Ag<sub>4</sub>AlO<sub>6</sub>V (F222, no. 22), +3% strain applied along the [010] axis by PBE -> calculated smallest direct gap 0.171 eV
GeSi<sub>9</sub> (R3m, no. 160), +3% biaxial strain in (0001), no Poisson relaxation by LDA -> hole mass (harmonic mean over directions) 0.204 m_e, mean in-plane stress, positive in tension 6.233 GPa
strontium acetylide-II by rSCAN -> calculated band gap 2.63 eV
CsAgCrO3 (C2/c) by PBE+U -> net moment 0.00 μB/atom
Ge<sub>3</sub>PtS<sub>7</sub>Zr (I4mm, no. 107) by r2SCAN (remark: doubtful: it includes the strain energy of another functional's geometry) -> energy of formation -0.31 eV/atom
As<sub>2</sub>CdGa<sub>2</sub> (Cmmm, no. 65), at a pressure of 2 GPa by PBE+D3(BJ) -> calculated band gap 0.00 eV
AgLiNa<sub>6</sub>S<sub>4</sub> (C2/m, no. 12), +2% biaxial strain parallel to (010) by PET-OMat-S (machine-learned potential) -> volume 24.1 Å³/atom
boron nitride (P-6m2, no. 187), -1% strain applied along the [11-20] axis by rev-vdW-DF2 -> energy relative to the unstrained cell 2.439 meV/atom, uniaxial stress, positive in tension -8.637 GPa
GeO<sub>8</sub>Ti<sub>3</sub> (P2, no. 3) by PBEsol+U -> hole mass (harmonic mean over directions) 1.806 m_e
AgO<sub>4</sub>Pt<sub>2</sub>Y (I4/mmm, no. 139) by MACE-MPA-0 (machine-learned potential) -> lowest optical phonon at the zone centre (negative if imaginary) 43.32 cm⁻¹
HfN<sub>2</sub>W (P3m1, no. 156) by PBEsol -> lowest optical phonon at the zone centre (negative if imaginary) 78.29 cm⁻¹
tetragonal tin monophosphide by PBEsol -> density of states within about 0.2 eV of the Fermi level 0.248 states/eV per atom, mean Fermi velocity 13.62 10⁵ m/s, shear modulus (Hill average) 40.41 GPa, Young's modulus (Hill average) 101.2 GPa, energy relative to the P-3m1 structure -59.39 meV/atom, Poisson's ratio (Hill average) 0.253
HfTiN2 (C2/m), +2.4% biaxial strain in the (001) plane, other dimensions held by r2SCAN -> density of states within about 0.2 eV of the Fermi level 0.421 states/eV per atom, energy relative to the unstrained cell 23.75 meV/atom, mean in-plane stress, positive in tension 14.33 GPa
Hf<sub>2</sub>Se<sub>8</sub>TaZr, freestanding sheet, uniaxial strain of -0.5% in the sheet plane, transverse to the shortest primitive vector by WC -> density of states within about 0.2 eV of the Fermi level 0.305 states/eV per atom
InN<sub>2</sub>Y (P4/mmm, no. 123) by AM05 -> calculated band gap 0.00 eV
Mo<sub>2</sub>Rh<sub>3</sub> (P-3m1, no. 164) by r2SCAN -> energy of formation 0.12 eV/atom
Ge<sub>6</sub>HfTa<sub>2</sub> (C222, no. 21), -2% biaxial strain parallel to (100) by r2SCAN -> volume 15.9 Å³/atom
ordered InGa<sub>0.5</sub>Al<sub>0.5</sub>S<sub>3</sub> (Cm, no. 8) by PBEsol -> mean electron mass 0.44 m_e
NbRu3O8 (Cmmm), -4.5% uniaxial strain along [100], other dimensions held by revPBE -> density of states within about 0.4 eV of the Fermi level 0.547 states/eV per atom, energy relative to the unstrained cell 37.03 meV/atom, uniaxial stress, positive in tension -24.84 GPa
Ga<sub>2</sub>NbNi<sub>9</sub> (P4/mmm, no. 123), -1% biaxial strain parallel to (001) by PET-OMat-S (machine-learned potential) -> energy relative to the unstrained cell 1.918 meV/atom, mean in-plane stress, positive in tension -2.663 GPa
InSbTe<sub>4</sub> (Cmmm, no. 65) by PBE -> lowest optical phonon at the zone centre (negative if imaginary) -61.95 cm⁻¹
InN<sub>2</sub>Sc (R-3m, no. 166) by HSE06+D3(BJ) -> calculated smallest direct gap 3.447 eV
BaTeSe (Fmmm), -1% biaxial strain in the (010) plane by PBEsol -> lattice constant a 8.699 Å, lattice constant b 9.614 Å, lattice constant c 9.644 Å, density 5.664 g/cm³, mean distance to the nearest neighbour 2.866 Å, shortest distance from Te to its first shell of neighbours 2.750 Å
O<sub>4</sub>TiV (Imm2, no. 44) by SCAN -> net moment 0.17 μB/atom
Cs<sub>2</sub>NbO<sub>6</sub>Ta (Fm-3m, no. 225) by SCAN -> mean electron mass 0.43 m_e
FeK<sub>2</sub>O<sub>3</sub> (Cmcm, no. 63) by PBEsol -> calculated band gap 0.45 eV
As<sub>4</sub>Bi<sub>2</sub>Se<sub>6</sub>Te<sub>3</sub>, freestanding sheet by PBE0@PBE -> electron affinity 4.43 eV
C<sub>2</sub>MoW (P6<sub>3</sub>/mmc, no. 194) by PBE -> calculated band gap 0.00 eV; vs experiment: C2MoW (hexagonal, P-6m2): band gap = 0 eV (a metal, no gap)
B<sub>5</sub>N<sub>6</sub>Sc (R32, no. 155), at a pressure of 1.5 GPa by PET-MAD-S 1.6+D3(BJ) (machine-learned potential) -> volume 9.3 Å³/atom
In<sub>2</sub>NP (P-6m2, no. 187) by PBE+D3(BJ) -> density 4.688 g/cm³, mean distance to the nearest neighbour 2.298 Å, lattice constant a 3.981 Å, lattice constant c 7.088 Å, mean distance from the In site to its 3 nearest neighbours 2.298 Å
ZrGa2-type Al<sub>2</sub>Ti by PBE -> longest distance from Ti to its first shell of neighbours 3.015 Å
Ga<sub>3</sub>N<sub>2</sub>P (Amm2, no. 38) by r2SCAN+rVV10 (remark: doubtful: it includes the strain energy of another functional's geometry) -> energy of formation -0.05 eV/atom